First-principles data

Compound  Symmetry  System  Method  Mobility of electrons at 300 K by AMSET along the second-best axis [cm²/(V s)]  Share of polar phonons in the pure crystal's scattering of electrons at 300 K [%]  Rate at which polar phonons scatter electrons in the pure crystal at 300 K [per ps]  Mobility with 10¹⁹ electrons per cm³ at 300 K by AMSET [cm²/(V s)]  Conductivity with 10¹⁹ electrons per cm³ at 300 K by AMSET [S/cm]  Peak power factor with electrons at 300 K by AMSET along the best axis [μW/(cm K²)]
rhombohedral Co4Ge3Sb6Te3  R-3, #148  temperature: 300, carriers: electrons, doping: 19  r2SCAN  90  91  16.7  58  93  61.2